First-principles data

Within hybrid DFT (HSE06), tetragonal MgCdSi2Sb4 in I-4 is found to have a calculated band gap of 1.3 eV.
Within learned potential, on a structure that it relaxed and DFT didn't, cubic Ta6Co16Si7 (1 1 0) in Fm-3m (slab: large) is found to have a MLIP adsorption energy of H (MLIP-relaxed structure, no DFT relaxation) of -1.02 eV, an OH adsorption energy from a machine learning potential (structure relaxed with that potential, not DFT) of -1.72 eV and an E_ads(H) − E_ads(OH) (ML potential energies and geometry, not DFT-relaxed) of 0.70 eV.
Within DFT (r2SCAN), monoclinic MgZn3O4 (0 1 0) in Cm is found to have a r²SCAN adsorption energy E_ads of molecularly adsorbed CH4 of -0.31 eV.
Within DFT (r2SCAN), orthorhombic Sm2Ir3Ga9 (1 1 0) in Cmcm is found to have a work function Φ of 4.5 eV.